Task: estimate the HSE06 hybrid DFT result for RbZn4P2As (space group P4/mmm).
Answer: volume 21.8 Å³/atom

Q: What does r2SCAN meta-GGA give for Ag₂ZnPbS₄ (silver zinc lead sulfide) (space group I-4, tetragonal)?
A: The formation energy per atom is -0.39 eV per atom.

Task: estimate the DFT-LDA result for intermetallic Ta₂CoAl₃ (space group R-3m, rhombohedral).
Answer: formation energy per atom -0.42 eV per atom

Task: estimate the PET-OMAD-S (machine-learned potential) result for ordered Hg₀.₂₅Zn₀.₇₅Se₀.₇₅Te₀.₂₅ (space group R3m, rhombohedral).
Answer: elastic stiffness coefficient c44 19.26 GPa, ν (Hill average) 0.325, polycrystalline longitudinal sound velocity 3.662 km/s, isotropic aggregate V_S 1.864 km/s and Debye temperature Θ_D from the average sound velocity 212.0 K

Q: What does DFT (PBEsol) give for Ba2F5 (space group Ibam)?
A: The average DOS within approximately ±0.4 eV of the Fermi level is 0.964 states/eV per atom, the G_H is 25.80 GPa, the Young's modulus E in the Hill approximation is 68.03 GPa, the ν (Hill average) is 0.319, the polycrystalline longitudinal sound velocity is 4.255 km/s and the isotropic aggregate V_S is 2.196 km/s.

Q: What does DFT-LDA give for intermetallic IrRu₃ (space group Cmmm, orthorhombic)?
A: The volume is 13.3 Å³/atom.

Task: estimate the r2SCAN+SOC result for TiMoSi4 (space group P4/mmm).
Answer: formation energy per atom -0.41 eV per atom

Task: estimate the r2SCAN meta-GGA result for TiVGe (space group I4/mmm) (-0.5% uniaxial strain along [100]).
Answer: lattice constant c 13.92 Å, mass density 6.341 g/cm3, nearest-neighbor distance averaged over all atoms 2.579 Å, shortest Ge–neighbor distance in the first coordination shell 2.596 Å, distance from germanium to the furthest atom in its first coordination sphere 2.633 Å and average Poisson strain 0.235 %

Task: estimate the r2SCAN meta-GGA result for Zr₂PdP₃ (zirconium palladium phosphide) (space group P-4m2, tetragonal).
Answer: formation energy per atom -1.02 eV per atom

Task: estimate the PET-MAD-S 1.6 (machine-learned potential) result for ordered In₀.₈Al₀.₂As (space group Imm2, orthorhombic).
Answer: formation energy per atom -0.42 eV per atom

Task: estimate the r2SCAN meta-GGA result for Ba₄PIBr₄ (space group Cm, monoclinic).
Answer: average distance between I and its 3 nearest neighbours 3.482 Å and average distance between Br and its 3 nearest neighbours 3.282 Å

Q: What does OFR2 give for Na2RaSiS4 (space group I-42m)?
A: The m_e* is 0.49 m₀.